First-principles data

## KNaGeO3 [Pna21], neutral O vacancy (site 1 of 3), 48-atom cell
HSE06 results
calculated maximum gap around the Fermi energy: 4.207 eV
calculated occupied-unoccupied gap: 4.207 eV

## Zr$_2$Ir [I4/mcm], neutral vacancy on the Ir sublattice (V$_\text{Ir}$), 24-site supercell, μ_Zr at the Zr-rich limit
PBEsol results
ΔE$_f$: 1.38 eV